{"formula": "hexagonal WSi2", "sg": "P6222", "case": "+1.6% uniaxial strain along [11-20]", "xc": "N12", "wavenumber of the lowest-lying optical phonon at the Brillouin zone centre (negative if imaginary) [cm-1]": 135.6}
{"formula": "Mo4GaGe", "sg": "No. 123", "xc": "MACE-MPA-0 (machine-learned potential)", "remark": "without LO-TO splitting", "ω_max(Γ) [cm-1]": 225}